DFT results

ordered RhCoHgAl$_{0.75}$Ga$_{0.25}$ (space group P$\bar{4}$3m, #215); MACE-MPA-0 (machine-learned potential); G$_{VRH}$ 34.53 GPa; modulus of elasticity (Hill average) 96.89 GPa; max. Γ phonon freq. (computed cell) 243.0 cm-1; mixing energy relative to RhCoHgAl and RhCoHgGa in the F$\bar{4}$3m structure 0.812 meV per atom; ν$_{H}$ 0.403; speed of sound (longitudinal, polycrystalline) 4.375 km/s
Ti$_{4}$Nb$_{3}$Pt$_{2}$(10$\bar{1}$0) surface (space group P$\bar{3}$m1, #164), 7.7 Å thin film; r2SCAN+SOC; specific surface energy 2.53 J/m²
CoCu$_{3}$In$_{6}$(11$\bar{2}$0) surface (space group P3m1, #156), 4.5 Å thin film; PBEsol; specific surface energy 0.85 J/m²
ordered Cs$_{0.25}$K$_{0.25}$Rb$_{0.5}$CaAs (space group I4mm, #107); r²SCAN; volume 35.3 Å³ per atom
Ti$_{7}$Nb$_{3}$, (100)-oriented film, ~13 Å thick, indexed on the ordered crystal's axes; LDA; density of states within about 0.2 eV of the Fermi energy 1.642 states/eV per atom
Mg3Zn4S2Se5 (space group R3m), neutral Zn vacancy (site 3 of 4), 42-atom cell, from the pure elements; PBEsol (remark: doubtful); energy of formation 3.62 eV
HfTaGaC (space group P-3m1); PBEsol (remark: without LO-TO splitting); ω$_{max}$(Γ) 664 cm-1
LaTaO$_{4}$ (space group C2/c, #15); MACE-MPA-0+D3(BJ) (machine-learned potential); bulk modulus K 134 GPa
AsSeCl (space group P3m1, #156), two-dimensional crystal, 1 ML; rSCAN (remark: doubtful); CBM depth below vacuum 4.14 eV
Si$_{3}$CO$_{8}$ (space group C2, #5); PBEsol; volume 14.1 Å³ per atom
Y$_{5}$SiSe$_{4}$ (space group I4/m, #87); r2SCAN+SOC; density of states within about 0.2 eV of the Fermi energy 0.404 states/eV per atom
Ta$_{5}$Mo$_{3}$(110) surface (space group P4/mmm, #123), 4.5 Å thin film; PBEsol; work function φ 4.61 eV